Within r2SCAN, the (100) surface plane of BaZn2Al5 intermetallic in Immm, No. 71 (thickness t = 6.3 Å) (remark: doubtful) is found to have a density of states N(E) averaged over approximately EF ± 0.2 eV of 0.417 states/eV per atom.